Simulation summary

When TiTa2Al9 in Fmmm (+1.5% biaxial strain in the (001) plane) is calculated with PBEsol, the N(E) within ~0.4 eV of E_F is 0.270 states/eV per atom, the E(ε) − E(0) is 7.036 meV/atom and the mean biaxial stress (tension positive) is 4.683 GPa.